Calculated properties

crystal  system  theory  remark  initial-state In 1s core-level binding energy shift relative to the In average in the defect-free film [eV]  initial-state contribution to the In 1s binding energy shift, referenced to the same atom with no defect present [eV]
a-InGaZnO₄ at a low density of 4.75 g/cm³  In atom (with a share of the trapped electrons; neighbours O at 2.11, 2.13 and 2.21 Å; nearest metal Zn at 2.53 Å; 1.99 Å from the defect) at an O vacancy (charge 0; the missing O was bonded to 1 In and 2 Zn; nearest metals In at 2.0 Å, Zn at 2.2 Å, Zn at 2.6 Å, Ga at 3.1 Å and Ga at 3.3 Å)  r²SCAN  not checked against measurements; a learned potential made the glass; includes a lasting rearrangement of the glass; with the core hole its sign may differ  0.04  0.49